Simulation summary

| Formula | Case | Method | Remark | Electronic adsorption energy ΔE_ads, exothermic negative [eV] |
|---|---|---|---|---|
| acetylacetone (enol) adsorbed on fluorinated monoclinic HfO2(-111), with 18.3 F per nm² | molecular adsorbate, areal density 0.76 nm⁻² | RPA+rSE@PBEsol//r2SCAN+rVV10 | not checked against measurements; the surface is metastable, as it has a lower form; a bond of the surface opens | -1.38 |